First-principles data

We ran phonons alone in PBEsol, at 300 K, with spin-orbit coupling on cubic PbMgLi2 in Fm-3m, cubic and found that its phonon contribution to the electrical resistivity at 300 K, including spin-orbit effects is 22.30 μΩ cm and its electron mean free path at 300 K including spin-orbit coupling is 8.9 nm.
We ran HSE06 on orthorhombic SnSr2Se3 in Imm2, orthorhombic and found that its computed energy gap is 2.3 eV.
We ran PBEsol on cubic InCdMgLi in F-43m, cubic and found that its D_calc is 5.35 g/cm³ and its total density of states (TDOS) at EF is 0.31 per eV per atom.
We ran scattering in proportion to the density of states in r2SCAN with spin-orbit coupling on rhombohedral Bi2SeCl in R-3m, rhombohedral and found that its thermopower of the undoped material at 300 K with DOS-proportional scattering is 25 uV/K, its Seebeck coefficient at 300 K and an electron concentration of 10²⁰ cm⁻³ with a scattering rate proportional to the density of states is -70 uV/K and its thermoelectric power for 10²⁰ holes/cm³ at 300 K in the DOS scattering model is 86 uV/K.